DFT results

crystal	space group	method	result
C13H16BNO2	C2/c	r²SCAN+rVV10	mean net atomic charge of C from Bader analysis 0.11 e; mean net atomic charge of H from Bader analysis 0.04 e; mean net atomic charge of B from Bader analysis 2.28 e; mean net atomic charge of O from Bader analysis -1.35 e; mean net atomic charge of N from Bader analysis -1.61 e
K4HCl3	Cmmm	r²SCAN+rVV10 shifted to the HSE06 gap	photon energy at which the direct absorption coefficient reaches 1 μm⁻¹ 5.31 eV; calculated energy difference ΔE (absorption onset minus band gap) 0.19 eV; photon energy at which the direct absorption coefficient reaches 10 μm⁻¹ 5.46 eV; 589 nm absorption coefficient due to k-conserving transitions 0.00 per μm; ideal solar cell efficiency for a 0.5 μm thick absorber with direct absorption only 0.0 %
Li2CeHgSe4	P2/m	r²SCAN	conduction-band effective mass along b 14 m₀
KLiBe2F6	C2/c	r²SCAN shifted to the HSE06 gap	photon energy at which the direct absorption coefficient reaches 1 μm⁻¹ 10.17 eV; calculated energy difference ΔE (absorption onset minus band gap) 0.09 eV; photon energy at which the direct absorption coefficient reaches 10 μm⁻¹ 11.09 eV; 589 nm absorption coefficient due to k-conserving transitions 0.00 per μm; ideal solar cell efficiency for a 0.5 μm thick absorber with direct absorption only 0.0 %